compound; symmetry; functional; result
Sc3Mg2Pd3; Immm; DFT (r2SCAN); "colour CIELAB (L*) 78; colour CIELAB (a*) 1; colour CIELAB (b*) 23; colour CIELAB (C*) 23"
CoGa2I8; C2/m; r2SCAN+U+rVV10; "Neel temperature 2.1 K; mean field temperature 3.1 K; Curie Weiss temperature -4.0 K; magnon bandwidth 0.62 meV"
Au5SnSb2; P21/m; DFT (r2SCAN); "mean Bader basin volume (Au) 22.8 Å³; mean Bader basin volume (Sn) 20.5 Å³; mean Bader basin volume (Sb) 22.2 Å³"
C5H8O7P2S2; C2/c; hybrid DFT (HSE06); calculated band gap 4.21 eV
Cs3U3NpS8; R-3m; r2SCAN+rVV10; "electrons per atom (filled shells, Cs 5p) 6.0; band centre from the Fermi level (filled shells, Cs 5p) -10.09 eV; electrons per atom (filled shells, U 6d) 2.1; electrons per atom (filled shells, U 5f) 3.0; band centre from the Fermi level (filled shells, U 5f) -0.89 eV; electrons per atom (filled shells, Np 6d) 2.0"
ordered Mg0.5Hg0.5Te; C2/c; r2SCAN+rVV10; "nearest neighbours (Hg–Te) 2.68 Å; nearest neighbours (Mg–Te) 2.80 Å"
AuSb2O6; P21/c; DFT (r2SCAN); "electrons per atom (filled shells, Au 5d) 9.2; band centre from the Fermi level (filled shells, Au 5d) -3.26 eV; electrons per atom (filled shells, Sb 5s) 0.7; band centre from the Fermi level (filled shells, Sb 5s) -9.97 eV; electrons per atom (filled shells, Sb 5p) 1.1; band centre from the Fermi level (filled shells, Sb 5p) -6.59 eV"
Pb4GdSb3O13; R3m; DFT (r2SCAN); "nearest neighbours (Sb–O) 1.94 Å; nearest neighbours (Gd–O) 2.26 Å; nearest neighbours (Pb–O) 2.28 Å"